Simulation summary

Q: What does PET-OMat-S (machine-learned potential) give for Zn3Pt2Mg [P6/mmm, hexagonal]?
A: The G_VRH is 28.39 GPa, the Young's modulus (Voigt–Reuss–Hill average) is 78.45 GPa, the c11 is 120.7 GPa, the c12 is 96.13 GPa, the c13 is 86.81 GPa and the c33 is 254.6 GPa.

Q: What does SOGGA give for LiBa2TiO6 [Fm-3m] (remark: doubtful)?
A: The G_VRH is 30.41 GPa, the Young's modulus (Voigt–Reuss–Hill average) is 82.13 GPa, the c11 is 135.4 GPa, the c12 is 69.45 GPa, the c44 is 28.82 GPa and the ν_VRH is 0.350.

Q: What does MACE-MPA-0 (machine-learned potential) give for Zn2CuY3 [P4/mmm, tetragonal]?
A: The G_VRH is 32.41 GPa, the Young's modulus (Voigt–Reuss–Hill average) is 82.72 GPa, the c11 is 95.00 GPa, the c12 is 47.64 GPa, the c13 is 46.47 GPa and the c33 is 84.31 GPa.

Task: estimate the PET-MAD-S 1.6 (machine-learned potential) result for NbWCSi [Pmm2, orthorhombic].
Answer: G_VRH 99.60 GPa, Young's modulus (Voigt–Reuss–Hill average) 261.4 GPa, ν_VRH 0.312, longitudinal acoustic velocity (polycrystalline average) 6.147 km/s, v_t (polycrystal) 3.210 km/s and elastic Debye temperature θ_D 447.9 K

Q: What does MACE-MPA-0 (machine-learned potential) give for Sn2GaFe3 [P6/mmm, hexagonal]?
A: The G_VRH is 56.13 GPa, the Young's modulus (Voigt–Reuss–Hill average) is 143.1 GPa, the c11 is 183.4 GPa, the c12 is 84.95 GPa, the c13 is 46.63 GPa and the c33 is 230.6 GPa.

Q: What does DFT-PBEsol give for ZnHg3Se4 [I-42m, tetragonal]?
A: The G_VRH is 17.13 GPa, the Young's modulus (Voigt–Reuss–Hill average) is 46.53 GPa, the c11 is 67.46 GPa, the c12 is 48.21 GPa, the c13 is 48.17 GPa and the c33 is 67.18 GPa.

Q: What does PET-MAD-S 1.6 (machine-learned potential) give for Al2BaC2 [P-3m1, trigonal]?
A: The G_VRH is 88.57 GPa, the Young's modulus (Voigt–Reuss–Hill average) is 207.9 GPa, the c11 is 227.3 GPa, the c12 is 40.55 GPa, the c13 is 41.80 GPa and the c33 is 253.4 GPa.

Q: What does PET-OMAD-S (machine-learned potential) give for Zr3HfN4 [Pmmm, orthorhombic]?
A: The G_VRH is 139.3 GPa, the Young's modulus (Voigt–Reuss–Hill average) is 352.0 GPa, the ν_VRH is 0.263, the longitudinal acoustic velocity (polycrystalline average) is 6.924 km/s, the v_t (polycrystal) is 3.927 km/s and the elastic Debye temperature θ_D is 573.0 K.

Task: estimate the PET-OMAD-S (machine-learned potential) result for YScN2 [Pmmm, orthorhombic].
Answer: G_VRH 136.7 GPa, Young's modulus (Voigt–Reuss–Hill average) 327.4 GPa, ν_VRH 0.197, longitudinal acoustic velocity (polycrystalline average) 8.290 km/s, v_t (polycrystal) 5.091 km/s and elastic Debye temperature θ_D 716.3 K

Task: estimate the Stillinger-Weber (force field) result for Hg4Cd2Te3SSe2 [P1, triclinic].
Answer: G_VRH 19.36 GPa, Young's modulus (Voigt–Reuss–Hill average) 51.25 GPa, highest Γ-point phonon frequency of the simulation cell 330.1 cm⁻¹, ΔE_mix vs. Cmc21 CdHg2S2Se and Cmc21 CdHg2Te2Se 7.032 meV per atom, ν_VRH 0.324 and longitudinal acoustic velocity (polycrystalline average) 3.180 km/s

Q: What does SevenNet-l3i5 (machine-learned potential) give for IrRuW2 [I4/mmm, tetragonal]?
A: The G_VRH is 96.80 GPa, the Young's modulus (Voigt–Reuss–Hill average) is 263.8 GPa, the c11 is 372.6 GPa, the c12 is 298.6 GPa, the c13 is 271.4 GPa and the c33 is 458.1 GPa.

Task: estimate the PET-MAD-S 1.6 (machine-learned potential) result for Cd4HgTe5 [R3m].
Answer: G_VRH 8.82 GPa, Young's modulus (Voigt–Reuss–Hill average) 24.53 GPa, c11 53.81 GPa, c12 31.17 GPa, c13 26.87 GPa and c33 57.67 GPa